[HSE06] Ga₃AlP₄ (space group P4̄3m) (remark: doubtful: it includes the strain energy of another functional's geometry): ΔH_mix relative to AlP (F4̄3m) and GaP (F4̄3m) = 1.834 meV per atom